compound & space group & system & theory & result \\
\hline
Ni4Pt4Cu & I4/mmm & (110) in-plane biaxial strain of +1.5% & MACE-MPA-0 (machine-learned potential) & mean atomic volume 13 A^3/atom \\
CsTl2NbTe4 & I-42m & - & r2SCAN & ΔHf -0.6 eV atom⁻¹ \\